Calculations on CdAl4O7 [C2/c] with r2SCAN shifted to the HSE06 gap yield a refractive index at long wavelengths of 1.65, an electronic permittivity of 2.72, a refractive index at 589 nm of 1.67, a birefringence at long wavelengths of 0.025, a birefringence at 589 nm of 0.027 and a Abbe number of 56.
Calculations on SrZnPoO [P63mc] with r2SCAN shifted to the HSE06 gap with spin–orbit coupling yield a refractive index at long wavelengths of 2.63, an electronic permittivity of 6.90, a refractive index at 589 nm of 2.73, a birefringence at long wavelengths of 0.402, a birefringence at 589 nm of 0.283 and an onset of direct absorption at 1 per μm of 1.00 eV.
With r2SCAN shifted to the HSE06 gap, we obtain for RbNaZn2F6 [P4/mmm] a refractive index at long wavelengths of 1.47, an electronic permittivity of 2.15, a refractive index at 589 nm of 1.47, a birefringence at long wavelengths of 0.000, a birefringence at 589 nm of 0.000 and a Abbe number of 93.
Calculations on calcium-ferrite-type CaCo2O4 with r2SCAN+U shifted to the HSE06 gap yield a refractive index at long wavelengths of 2.34, an electronic permittivity of 5.47, a refractive index at 589 nm of 2.44, a birefringence at long wavelengths of 0.058, a birefringence at 589 nm of 0.055 and a Abbe number of 18.
Calculations on NaNiAl3Cl12 [P21/c] with r2SCAN+U+rVV10 shifted to the HSE06 gap yield a refractive index at long wavelengths of 1.64, an electronic permittivity of 2.68, a refractive index at 589 nm of 1.66, a birefringence at long wavelengths of 0.021, a birefringence at 589 nm of 0.022 and a Abbe number of 46.
Calculations on Co2Ti3Nb(PO4)6 [R3] with r2SCAN+U shifted to the HSE06 gap yield a refractive index at long wavelengths of 2.01, an electronic permittivity of 4.03, a refractive index at 589 nm of 1.64, a birefringence at long wavelengths of 0.495, a birefringence at 589 nm of 0.688 and an onset of direct absorption at 1 per μm of 1.50 eV.
With r2SCAN+rVV10 shifted to the HSE06 gap, we obtain for C10H2Ag4O8 [P21/c] a refractive index at long wavelengths of 1.98, an electronic permittivity of 3.92, a refractive index at 589 nm of 2.05, a birefringence at long wavelengths of 0.241, a birefringence at 589 nm of 0.288 and a Abbe number of 17.
Calculations on Cs2CdBr2F2 [I4/mmm] with r2SCAN+rVV10 shifted to the HSE06 gap yield a refractive index at long wavelengths of 1.72, an electronic permittivity of 2.96, a refractive index at 589 nm of 1.75, a birefringence at long wavelengths of 0.083, a birefringence at 589 nm of 0.094 and a Abbe number of 40.